the scandium manganese fluoride ScMnF5 in C2/c, monoclinic was studied in DFT-PBEsol, where its lattice constant a equals 8.811 Å, its lattice constant b equals 6.446 Å, its lattice constant c equals 7.751 Å, its density equals 3.285 g/cm³, its mean distance to the nearest neighbour equals 1.998 Å and its β of the conventional cell equals 116.5 °.